Formula & Space group & Case & Functional & Result & experimental value \\
\hline
Cd2HgMg2S5 & No. 160 & - & HSE06 & calculated min. direct gap 1.913 eV; direction-averaged hole mass mh (harmonic mean) 0.481 m_0 & - \\
RbGaH4 & F-43m & - & GAM & calculated min. direct gap 4.702 eV & - \\
MgLa2SnO6 & No. 148 & - & HSE06 & calculated min. direct gap 6.165 eV & - \\
Na2Li2CaP2 & R-3m & - & LDA & calculated min. direct gap 1.452 eV & - \\
Ba2TeCl2 & No. 164 & - & HSEsol & calculated min. direct gap 3.936 eV & - \\
CsLiSnBr4Cl2 & No. 5 & (001) plane strained biaxially by -2% & HSE06 & calculated min. direct gap 3.483 eV; strain-induced change in total energy 2.123 meV/atom; mean biaxial stress (tension positive) -0.480 GPa & - \\
cubic CdTe & - & +1.5% uniaxial deformation along [110] & RS-DDH & calculated min. direct gap 1.420 eV & unstrained CdTe (β, F-43m): band gap = 1.44 eV (300 K) \\
MgCdCa2O4 & No. 160 & - & HISS & calculated min. direct gap 3.707 eV & - \\